Computed values

1. wurtzite AlN (P63mc), Si on Al's site next to Si on Al's site, charge 0: r²SCAN (remark: such values missed their lab check) initial-state N 1s core-level shift ΔE_B with respect to the perfect crystal for the atom at 1.4 Å from the defect centre -0.40 eV, initial-state N 1s core-level shift ΔE_B with respect to the perfect crystal for the atom at 2.0 Å from the defect centre 0.65 eV, initial-state N 1s core-level binding-energy shift relative to the perfect crystal, averaged over 2 atoms 2.1 Å from the defect center 0.18 eV, initial-state N 1s core-level shift ΔE_B with respect to the perfect crystal for the atom at 3.0 Å from the defect centre 0.55 eV, initial-state N 1s core-level binding-energy shift relative to the perfect crystal, averaged over 2 atoms 3.2 Å from the defect center 0.68 eV, initial-state N 1s core-level shift ΔE_B with respect to the perfect crystal for the atom at 4.3 Å from the defect centre -0.58 eV